formula; symmetry; system; functional; remark; result
Si dangling bond (backed by three C) with As in place of the Si near the interface of nitrided SiO2 on the polar faces of 4H-SiC; -; 0.7 Å into the 4H-SiC from interface 1 (4H-SiC Si face (0001), SiO2 nitrided); HISS; "one site in one model; one charge is only metastable; the same calculation in HSE06 missed its lab check"; E(+2/+1) − EV in terms of the 4H-SiC valence band edge -0.37 eV
the gas-phase dissociation NbCl5(NMe3) → NbCl4(NMe3) + Cl; -; -; r²SCAN-D4//ωB97X-D3(BJ); not checked against measurements; bond dissociation energy at 0 K 2.98 eV
interstitial hydrogen near the Si(001)/SiO2 interface (model 2); -; interface 1, 1.4 Å into the Si, coordinated by 2 Si in charge state +1 and 1 Si in charge state -1, Fermi level at the valence-band maximum of Si, relative to the H2 molecule; HISS; "one site in one model; includes a wider rearrangement of the stack; not checked against measurements"; "formation energy (q = 0) 0.57 eV; formation energy (q = -1) 1.81 eV"
Rh(100) with adsorbed CO; -; -; optB88-vdW//rev-vdW-DF2; the same calculation in rev-vdW-DF2 missed its lab check; "adsorption energy (negative values indicate binding) -2.06 eV; ΔE_form with CH4, H2O and H2 gases as the energy reference 0.57 eV"
clean anatase TiO2(101) surface; -; "F atom (bonded to Ti of the surface; F-surface Ti 1.75 Å) of reacted XeF2 (split into Xe (with no bond to the surface) and 2 × F (on Ti)), adsorbate coverage of 0.86 per nm²"; r²SCAN on r²SCAN+rVV10 geometries; other products may be lower; "Bader charge on F in the ground state -0.60 e; Bader atomic charge q(F) in the core-hole final state, hole charge counted 0.05 e; screening electrons gained by the adsorbate with the core hole (Bader count, which overstates charge transfer) 0.32"
c-BN; -; antisite B on the N sublattice (B(N)), spin magnetic moments of 1 and 2 μB in charge states +1 and 0, respectively; hybrid DFT (HSE06); "the spin is unsure; from an extrapolated curve; such barriers missed their lab check, and real ones can be far lower"; height of the crossing point above the initial-state minimum in the configuration coordinate diagram, electron capture at q = +1 2.26 eV
rhombohedral Bi2Te3; R-3m, #166; substitutional Cd impurity at the Bi site (Cd(Bi)), chemical potentials referenced to the elemental phases; hybrid DFT (HSE06); not checked against measurements; "midgap formation energy -0.16 eV; favoured charge state with the Fermi energy at the middle of the band gap -1 e; formation energy E_f of the defect with charge -1 for a Fermi level at the top of the valence band 0.27 eV"
Ti(CH3)Cl3 + HCOOH → Ti(HCOO)Cl3 + CH4 (gas-phase protonolysis); -; -; ωB97M-V//ωB97X-D3(BJ); this method missed its lab check on activation energies; activation enthalpy ΔH‡ at 298 K for the singlet pathway from isolated reactants 32.4 kJ mol⁻¹
monoclinic HfO2; -; complex formed by a substitutional C impurity at the O site and a substitutional Ta impurity at the Hf site (C(O)–Ta(Hf)), charge 0, spin 1/2, on the O site with 4 Hf at a mean 2.20 Å, about C1 symmetry, nucleus: Hf with 6 O at 2.03 to 2.25 Å and 1 C at 2.34 Å, 2.34 Å from the atom with the most spin; PBEsol on HSE06 geometries; "hardly checked against measurements for such a metal; this charge is never the stable one; the isotropic part lacks core polarization"; "Hf-177 isotropic HFCC 68.4 MHz; ¹⁷⁷Hf anisotropic hyperfine parameter b (A∥ = a + 2b) 12.6 MHz"
2×1-reconstructed (100) face of silicon with each row consisting of identically oriented OH–Si–Si–H dimers; -; "band of the Si-O stretch of O bonded to Hf and Si (mixed with the Hf-O stretch of O bonded to Hf and Si; one mode per cell) at the reacting site before the step O-H* + O-HfCl3* → (O)2HfCl2* + HCl (earlier: HfCl4 binds at O-H and loses Cl as HCl), slab model with a cell area of 1.2 nm²"; r²SCAN+rVV10; -; "harmonic frequency 944 cm⁻¹; ω_harm (D in place of H) 950 cm⁻¹"
gaseous In(CH3O); -; -; ωB97X-D3(BJ); -; μ_tot 1.56 D
YAG (Y3Al5O12); -; substitutional Sr impurity at the Y site (Sr(Y)); DD-RSH-CAM; "the carriers may be the host's own; a charge may not be stable; a further charge may be stable; this method missed its lab check"; highest stable charge q 1 e
Ru substituting for Ni at the (011) twin boundary in MnP-type NiSi; -; one solute atom per 0.66 nm²; DFT (PBEsol); not checked against measurements; energy of the solute at its most stable segregation site minus that on a substitutional site in bulk NiSi -0.08 eV
unpassivated AlN(10-10) surface; -; "etch step (*F)(*NH)AlF2 → the surface without it + AlF3(g) (AlF3 leaving; once the site has reacted with 3 HF), lateral cell size: 0.93 nm²"; RPBE//r²SCAN+rVV10; "not checked against measurements; the initial surface has a lower form"; ΔE for the reaction giving separated products 1.79 eV
gaseous NbBr4; -; name: niobium tetrabromide; binary-encounter-Bethe (BEB) theory on G0W0 levels//ωB97X-D3(BJ); not checked against measurements; "total electron-impact ionization cross section at 50 eV 21.4 Å²; total electron-impact ionization cross section at 70 eV 21.6 Å²; total electron-impact ionization cross section at 100 eV 20.2 Å²; total electron-impact ionization cross section at 200 eV 15.2 Å²; total electron-impact ionization cross section at 500 eV 8.55 Å²; total electron-impact ionization cross section at 1000 eV 5.09 Å²"
wurtzite ZnO; P63mc; Br on O's site, charge +1, no free-carrier scattering, 1e20 defects/cm³, averaged over directions; HSE06 (partly with r²SCAN force constants) + T-matrix and Boltzmann transport; "the same calculation in r2SCAN missed its lab check on dopants that give free carriers; the defect's scattering is probably a little low"; "κ_lat at 300 K with boundary scattering (L = 20 nm) 8.75 W/mK; κ_lat at 300 K with boundary scattering (L = 100 nm) 15.1 W/mK; κ_lat at 300 K with boundary scattering (L = 1000 nm) 23.4 W/mK"
Zr migration along the Σ5 (210)[001] symmetric tilt grain boundary in fcc Cu; -; -; RPBE; the same calculation in r2SCAN missed its lab check; "relative energy of substitutional Zr, referenced to the most stable Zr state there 0.26 eV; energy of the Zr_Cu–v_Cu pair above the most favourable Zr configuration there 0.00 eV; interstitial or interstitialcy Zr defect energy, with the most stable Zr state there as zero 0.35 eV"
zinc-blende GaAs; F-43m, #216; substitutional Ir impurity at the Ga site (Ir(Ga)), spin magnetic moments of 2 and 3 μB in charge states 0 and -1, respectively; DD-r²SCAN; "the spin is unsure; the carrier changes its orbital on the way; from an extrapolated curve; such barriers missed their lab check, and real ones can be far lower"; ΔEb for hole capture, q = -1 (classical, from potential energy curves along the configuration coordinate) 1.02 eV
amorphous Sc2O3 with one added Na atom; -; net charge +1, Fermi energy at midgap, cell average over ground-state sites; PBEsol on r²SCAN geometries; "not checked against measurements; a learned potential made the glass"; "solution energy referenced to bulk Na -1.02 eV; E_sol vs. isolated Na atom -2.17 eV"
a single Y adatom on monolayer 1T-SnS2; -; -; transition-state theory on HSE06//r²SCAN+rVV10; "the same calculation in r2SCAN+rVV10 missed its lab check on barriers; the program warned about an electronic state; may depend on the cell and k-mesh; the prefactor is assumed, and may be tenfold off"; "hop frequency per pathway in the easiest direction at 25 °C 0.0090 s⁻¹; hop frequency per pathway in the easiest direction at 100 °C 11 s⁻¹; hop frequency per pathway in the easiest direction at 250 °C 38000 s⁻¹; hop frequency per pathway in the easiest direction at 400 °C 3.7e+06 s⁻¹"
O-doped layered hexagonal Al0.75Sc0.25N, held flat, with O on 6.25% of anion sites and 2.08% of cation sites vacant for compensation; -; Al35Sc12N45O3 SQS supercell, one configuration, coherent with wurtzite (0001) at -2% biaxial strain; HSE06 on r²SCAN+rVV10 geometries; not checked against measurements; "energy of the highest occupied state measured from the wurtzite film's, with the anions as the common reference 1.14 eV; lowest unoccupied level with respect to that of the wurtzite film, using the anions for alignment -0.40 eV"
H interstitial in amorphous In-Hf-O (In:Hf = 5:1); -; -; hybrid DFT (HSE06); "a learned potential made the glass; not checked against measurements; the RPA puts such levels lower in energy; some of its traps are shallow in r2SCAN, and may ionise in a larger cell"; "site-to-site standard deviation of the +1/-1 thermodynamic transition level 0.25 eV; site-to-site standard deviation of the +1/-1 thermodynamic transition level, allowing any energy-lowering hop in each charge state 0.23 eV"
the reaction HI* → H* + I* on Ru(0001) precovered with 1.3 hfac per nm²; -; 1.59 nm² cell, hfac: hexafluoroacetylacetonate; rev-vdW-DF2; "this method missed its lab check on clean surfaces' barriers; the clean surface's value is doubtful; the saddle is mainly another motion than the bond's breaking; the clean surface's cell may differ in width"; transition-state destabilisation relative to the clean surface, both energies referenced to the gas (positive = less stable) -0.18 eV
Al(111) (clean surface); -; ordered monolayer of the phosphonic acid C2H7O3P (R-PO(OH)2 → RPO3H* + ½ H2, R = ethyl); optB88-vdW on rev-vdW-DF2 geometries; "not checked against measurements; a thicker slab binds a little more weakly; a small difference, which magnifies errors"; "energy change per molecule added on taking the packing density from 3.63 to 4.15 per nm² (negative if energy is released) -2.7 eV; energy change per molecule added on taking the packing density from 4.15 to 4.84 per nm² (negative if energy is released) -2.1 eV"
Rh2Si-terminated MnP-type RhSi(101) / 4 atomic planes of hcp Ru(0001) / Rh2Si-terminated MnP-type RhSi(101) junction; -; listed from the bottom up, matched at 3:12:3 surface cells, strained by up to 2.8%, close-packed rows parallel, the two leads twinned; DFT (r2SCAN); an idealized interface; interlayer spacing (between the Ru and the upper RhSi) 2.19 Å
non-crystalline In–Ga–Zn oxide with [In]:[Ga]:[Zn] = 1:3:6; -; "In atom (bonded to 6 O; 3.97 Å from the defect) at an O vacancy (charge +2; the missing O was bonded to 2 Ga and 1 Zn; nearest metals Ga at 2.0 Å, Zn at 2.5 Å, Zn at 3.1 Å, Ga at 3.2 Å and Zn at 3.4 Å)"; LAK on r²SCAN geometries; "such values missed their lab check, which had only other elements; a learned potential made the glass; includes a lasting rearrangement of the glass"; C_Q (e²qQ/h) of ¹¹⁵In 152 MHz
reactant complex of the gas-phase insertion MoHCp(CO)3 + SiCl2 → Mo(SiHCl2)Cp(CO)3; -; in the singlet electronic state; PW6B95-D3(BJ)//ωB97X-D3(BJ); not checked against measurements; enthalpy at 298 K with respect to the infinitely separated reactants -46.0 kJ mol⁻¹
transfer of a N(CH3)2 ligand from adsorbed Al(N(CH3)2)2(EtCp) to the Al-terminated Ni2Al3(10-11) surface, leaving Al(N(CH3)2)(EtCp)*; -; -; RPBE//rev-vdW-DF2; the barrier may be far too high, as the path may not begin at the reactant's lowest pose; ETS relative to the gas-phase reactant -0.42 eV
W replacing Si at the coherent interface between C54-TiSi2(001) and O-terminated α-quartz SiO2(0001); -; one solute atom per 0.59 nm², matched at 1:1 surface cells, rotated by 0.1°, SiO2 strained by -2.9% and -3.4%, with a the shortest axis and c the longest; DFT (PBEsol); "the same calculation in r2SCAN missed its lab check; an idealized interface, with no sites tried inside the SiO2; may depend strongly on the coverage; the conductor would break within itself first; the fracture surfaces are metastable; the bare oxygen-rich face may have a lower form"; Rice-Wang change in work of separation per solute atom, solute on the TiSi2 fracture surface (negative if embrittling) -0.60 eV
wurtzite GaN; -; complex formed by a substitutional F impurity at the N site and a substitutional Fe impurity at the Ga site (F(N)–Fe(Ga)), charge +1, spin 2, about Cs symmetry, nucleus: Ga with 4 N at 1.91 to 1.95 Å, 3.31 Å from the atom with the most spin; DD-PBE0 on HSE06 geometries; the isotropic part lacks core polarization; "⁶⁹Ga isotropic hyperfine coupling 13.3 MHz; axial hyperfine coupling constant b of ⁶⁹Ga (with A∥ = a + 2b) 1.06 MHz"
clean InP(110) slab; -; "Cl atom (in Cl3Si; bonded to Si; one of 3 alike) of reacted SiCl4 (split into Cl3Si (on P) and Cl (on In)), adsorbate coverage of 0.68 per nm²"; PBEsol ΔSCF on r²SCAN+rVV10 geometries; "not checked against measurements; other products may be lower"; Cl 2p3/2 core-level shift (CLS) from the line of Cl bound to Si in gas-phase SiCl4 -1.71 eV
a-GaZnO (Ga:Zn = 1:5); -; "Zn atom (neighbours O at 1.94, 1.98 and 2.05 Å; H at 1.66 Å; nearest metal Zn at 2.84 Å; 1.66 Å from the defect) at an O vacancy holding two H (charge 0; as two H on metals; the missing O was bonded to 2 Ga and 1 Zn; nearest metals Ga at 1.8 Å, Zn at 2.0 Å, Ga at 2.8 Å, Zn at 3.2 Å and Zn at 3.3 Å)"; DFT (r2SCAN); "such values missed their lab check; a learned potential made the glass; includes a lasting rearrangement of the glass"; "⁶⁷Zn C_Q 14.9 MHz; ηQ 0.27"